First-principles data

| crystal | method | remark | d(ad–Ag), shortest, most stable site [Å] | height above the topmost atom of the clean surface at the most stable adsorption site [Å] | Bader charge in the most favourable adsorption site [e] | magnitude of the adatom's Hirshfeld magnetic moment (spin only) at the lowest-energy site [Bohr magnetons] |
|---|---|---|---|---|---|---|
| Ti/Ag(110) (single adatom) | r2SCAN+rVV10 | the adatom is metastable, as it's lower once it enters or rearranges the surface | 2.72 | 1.25 | 1.04 | 1.95 |